1. alpha-cristobalite SiO2 (101) surface carrying 4.9 × 10¹⁴ single silanols/cm², band of the O-H stretch of OH bonded to Mo (one mode per cell) at the reacting site after the step O-MoCl4* + H2O + H2O → O-MoCl3(OH)* + HCl + H2O (earlier: MoCl5 binds at O-H and loses Cl as HCl), slab model with a cell area of 1.6 nm²: GGA-PBEsol (remark: such values missed their lab check in r2SCAN+rVV10; the product may have lower forms) wave number (harmonic) 3544 1/cm
2. otherwise clean Si(001)-2×1, loss peak (mostly the Si-H stretch of SiH bonded to three Si) in the infrared difference spectrum (after less before, reacting groups only, field normal to the surface, 20 cm-1 line width) of the step H* + H* → H2(g) (at neighbouring atoms of two dimers in one row (Si-H and Ge-H)), 2.4 nm² cell: r2SCAN+rVV10 (remark: the product may have lower forms) wave number (harmonic) 2164 1/cm